When an O vacancy (charge 0; 0.3 Å into the amorphous HfO2 from the interface; nearest its centre are Si at 1.4 Å, Hf at 2.0 Å and O at 2.5 Å) in a stack of amorphous SiO₂ capped with amorphous HfO₂ is calculated with PBEsol on HSE06 geometries (remark: atoms' shifts narrowly missed their lab check; one small model of the interface), the initial-state contribution to the defect-induced O 1s binding-energy shift of an atom 2.8 Å from the defect's center is 0.03 eV, the initial-state contribution to the defect-induced O 1s binding-energy shift of an atom 2.9 Å from the defect's center is -0.01 eV, the initial-state contribution to the defect-induced O 1s binding-energy shift of an atom 3.1 Å from the defect's center is -0.03 eV, the initial-state contribution to the defect-induced O 1s binding-energy shift of an atom 3.2 Å from the defect's center is -0.01 eV, the initial-state contribution to the defect-induced Si 2p binding-energy shift of an atom 3.2 Å from the defect's center is -0.18 eV and the initial-state contribution to the defect-induced Hf 4f binding-energy shift of an atom 3.3 Å from the defect's center is -0.10 eV.

We ran ωB97M-V//r2SCAN+rVV10 on the reaction In* + NbCl5(g) → [1 Nb in In's place, with 2 Cl adsorbed]* + InCl3(g) at a top In atom (originally bonded to 5 O) on bare (111) facet of bixbyite-structured In₂O₃ (1.78 nm² slab cell) (remark: not checked against measurements) and found that its energy change of the conversion reaction is -4.43 eV.

When aqueous F⁻ attack on cluster-modeled low-k organosilicate (Si(OH)₂F-CH₃) with Si-C bond rupture (3 extra explicit H2O, [etchant] = 1 M, associative pathway) is calculated with ωB97M-V/C-PCM//B3LYP-D4 (remark: this method missed its lab check), the overall free-energy barrier ΔG‡ (25 °C, largest climb from the reactants or any earlier minimum) is 162.7 kJ mol⁻¹ and the decadic logarithm of the Eyring–Polanyi rate per bond in s⁻¹ at 25 °C with etchant at 1 mol dm⁻³ is -15.7.

We ran DD-RSH-CAM on boron at an interstitial site in cubic AlSb (remark: a lower state may be missing; a further charge may be stable; this method missed its lab check) and found that its minimum stable charge q_min is -1 e.

We ran HSE06-D3(BJ)//r2SCAN+rVV10 with a ωB97M-V cluster correction on the etch step H(g) → H (on its neighbour Si), with the surface's Ge-Si parted (the first reaction of H• near the Ge-Si dimer bond of (*Si)2(*SiCl)GeCl) on 2×1-reconstructed Si₀.₅Ge₀.₅(100) surface, one Cl per dimer atom (initial bond lengths at one Si site: Si–Cl 2.04 Å, Si–Ge 2.38, 2.39, 2.46 Å, cell area 1.22 nm²) (remark: not checked against measurements; its electronic state is in doubt; one random arrangement of the alloy) and found that its reaction energy with the separated reactants as the zero of energy is -1.15 eV.

We ran CCSD(T)//ωB97X-D3(BJ) on the gas-phase electron-impact dissociative ionization Si(O)H(OH) + e⁻ → OH⁺ + Si(O)H + 2e⁻ (remark: not checked against measurements) and found that its thermodynamic threshold energy at 0 K is 18.36 eV.

We ran r2SCAN+rVV10 on polar orthorhombic (Pca21) ZrO2 with Ge on 3.12% of the cation sites and Ti on 3.12% of the cation sites (stress-free, one quasi-random Zr30GeTiO64 cell) and found that its cell volume divided by the number of cation sites is 33.76 Å3 and its d_polar, anion average, referenced to fluorite sites is 0.255 angstrom.

We ran transition-state theory on CCSD(T)//PBE0-D3(BJ) on the gas-phase reaction AlH2(SiH3) → AlH + SiH4 (remark: not checked against measurements) and found that its log10 of the HPL rate constant k∞ in s⁻¹ at 200 °C is -7.8, its log10 of the HPL rate constant k∞ in s⁻¹ at 300 °C is -4.3 and its log10 of the HPL rate constant k∞ in s⁻¹ at 400 °C is -1.8.

We ran RPBE//rev-vdW-DF2 on the (213) surface of Pt2Si (space group I4/mmm) (outer planes as cut: Pt/Si/Pt/Pt at depths of 0.0/0.3/0.7/1.3 Å, axes: 4.0 × 4.0 × 6.0 Å) (remark: not checked against measurements) and found that its E_surf is 1.18 J m⁻².

We ran HISS on substitutional N on an O site with added H near the amorphous Al₂O₃/amorphous InGaZnO₄ interface (2.7 Å deep in a-InGaZnO₄, measured from interface 2) (remark: one site in one model; a metastable level in HSE06; the same calculation in HSE06 missed its lab check) and found that its trap energy E_T − E_V for the +1/0 transition, with respect to the a-InGaZnO₄ valence band is 1.55 eV.

When an In atom (bonded to 4 O at 1.99 to 2.21 Å) in non-crystalline In-Zn oxide of metal composition In:Zn = 1:1 (defect-free quenched configuration #1) is calculated with r2SCAN with semicore states (remark: such values missed their lab check, which had only other elements; a learned potential made the glass), the C_Q(¹¹⁵In) is -469 MHz.

We ran ωB97M-V//PBE0-D3(BJ) on the gas-phase reaction Te(OiPr)2 + H2O → Te(OH)(OiPr) + iPrOH (remark: not checked against measurements) and found that its ΔH_298K for the reaction is 12.9 kJ mol⁻¹, its reaction Gibbs free energy at 298 K and 1 bar is 0.0 kJ mol⁻¹, its reaction Gibbs free energy at 500 K and 1 bar is -10 kJ mol⁻¹ and its reaction Gibbs free energy at 700 K and 1 bar is -20 kJ mol⁻¹.

We ran r2SCAN+rVV10 on SOCl₂ on Ru(0001) with one hcp-hollow O per four surface Ru atoms in a (2×2) arrangement (coverage 0.99 per nm², reacted: split into SO (on Ru) and 2 × Cl (on Ru), 2 S-Cl bonds opened) (remark: not checked against measurements; other products may be lower) and found that its reactive adsorption energy from the gas (negative if exothermic) is -5.49 eV.

When one impact of a neutral 6.8 eV Xe atom on bare Pt(111) (incident at 30° from the normal, on a line that passes 1.38 Å from Pt at the top and 1.86 Å from Pt at the top, slab at 0 K, depths below the host's highest atom, negative above it) is calculated with r2SCAN molecular dynamics (remark: one trajectory, not a mean), the ΔPE at 1.3 fs is -0.06 eV, the ΔPE at 24 fs is -0.11 eV, the ΔPE at 44.4 fs is -0.09 eV, the ΔPE at 65 fs is 0.31 eV, the ΔPE at 87.6 fs is 2.76 eV and the ΔPE at 93.2 fs is 3.15 eV.

When the gas-phase ligand exchange NbF5 + SiH2I2 → NbF4I + SiH2FI is calculated with CCSD(T)//ωB97X-D3(BJ) (remark: not checked against measurements; its basis overbinds saddles with such heavy atoms, so the barrier is probably too low), the activation enthalpy ΔH‡ at 298 K for the singlet pathway from isolated reactants is 43.1 kJ mol⁻¹.

We ran r2SCAN+rVV10 on a free-standing (-111) film of 5 cation layers cut from monoclinic (P21/c) HfO2 (with 1 H2O taken up on each face per 44 Å² cell) (remark: not checked against measurements) and found that its interlayer relaxation between cation layers 1 and 2 relative to the bulk (numbered from the surface, averaged over both faces) is 0.1 % and its interlayer relaxation between cation layers 2 and 3 relative to the bulk (numbered from the surface, averaged over both faces) is 0.1 %.

We ran r2SCAN + Boltzmann transport with a constant mean free path on CrB4 (space group Immm) (r2SCAN structure, axes a < b < c) (remark: this method missed its lab check; the lattice has imaginary phonons at 295 K in one or more functionals; the bands' parts of the mean Hall coefficient nearly cancel, so unequal scattering could change even its sign; so anisotropic that a polycrystal's value can lie far from the mean) and found that its initial slope dρ_H/dB of the ordinary Hall resistivity for B ∥ a at 295 K (negative if electron-like) is 6.69 ×10⁻¹⁰ m³/C, its ordinary Hall coefficient R_0 at 295 K in a weak field parallel to b (negative for electron-like carriers) is -3.39 ×10⁻¹⁰ m³/C, its normal Hall coefficient at 295 K in a weak magnetic field parallel to c (negative for n-type conduction) is -21.4 ×10⁻¹⁰ m³/C and its directional mean of the ordinary Hall coefficient for ω_cτ ≪ 1 at 295 K (R_H < 0 for electrons) is -6.04 ×10⁻¹⁰ m³/C.

We ran HSE06 ΔSCF on r2SCAN geometries on silicon replacing aluminum in alpha-Al₂O₃ (space group R3̄c) (charge +1, atom: O with 1 Si at 1.76 Å and 3 Al at 1.90 to 2.10 Å, 1.8 Å from the defect) (remark: such values missed their lab check) and found that its change in oxygen 1s binding energy from its perfect-crystal value is 0.83 eV.

When free-standing h-BN monolayer with one B vacancy and one Pt adatom, at 6% biaxial tensile strain (at its adsorption site) is calculated with r2SCAN+rVV10, the Bader charge of Pt is 0.80 e, the site-projected moment of Pt (Hirshfeld scheme) is 0.56 μ_B, the net spin moment is 1 μ_B and the shortest Pt-N distance is 1.93 angstrom.

We ran CCSD(T)//ωB97X-D3(BJ) on the gas-phase oxidative addition of HCl to RhH(CO)₃ to form RhH₂Cl(CO)₃ (remark: the same calculation in ωB97M-V missed its lab check on transition metals' reaction enthalpies) and found that its 298 K reaction enthalpy is -31.4 kJ mol⁻¹.

When H at the Σ3 (112)[1-10] symmetric tilt grain boundary in fcc Rh (interstitial, 1.41 solute atoms per nm²) is calculated with r2SCAN, the minimum H-Rh distance is 1.82 angstrom, the Bader charge on the hydrogen solute is -0.12 e and the change in grain boundary normal expansion with respect to the clean boundary is 0.03 angstrom.

We ran rev-vdW-DF2 on Pt_Si in δ-Ni₂Si(100) (Ni termination, depth 0.6 Å) (lattice constants ordered b < a < c) (remark: this method missed its lab check on pure metals) and found that its seg. energy (ref. like site at depth 3.5 Å, negative favors this site) is -0.15 eV.

We ran ωB97M-V/C-PCM//B3LYP-D4 on hydrolytic Ge–Si cleavage facilitated by aqueous F⁻ in a Ge(SiH₃)(OH)₂-SiH₃ cluster representing SiGe (3 extra explicit H2O, [etchant] = 1 M, associative pathway) (remark: this method missed its lab check; the change with temperature is unreliable; ωB97M-V's barriers for Ge and SiGe are far above those from measured etch rates) and found that its decadic logarithm of the Eyring–Polanyi rate per bond in s⁻¹ at 80 °C with etchant at 1 mol dm⁻³ is -6.8.

We ran B3LYP-D4/C-PCM on the first TS in the Si-O bond-breaking reaction of H₂PO₄⁻(aq) with the SiO₂ model cluster Si(OH)₂F-OSi(OH)₃ (3 further explicit waters, etchant at 1 mol/L, associative path; at this point: Si-O forms) and found that its Si-O bond distance (bond to the leaving group) is 1.629 angstrom, its magnitude of the unstable-mode frequency is 156 cm^-1, its interatomic distance r(Si-O) for the developing bond is 2.288 angstrom and its angle of the bond being formed to the leaving-group bond is 83 degrees.